Computed values

HSE06 gives the H-decorated V_N near the interface between SiO2 and GaN(1-100) (GaN side of interface 1, d = 0.5 Å) (remark: one site in one model; the defect moves or rebonds away from this site; includes a wider rearrangement of the stack; its depth differs with its charge; not checked against measurements) a binding energy (positive if bound) relative to interstitial H 5.7 Å into the GaN (Fermi level at mid-gap of GaN) of 1.33 eV.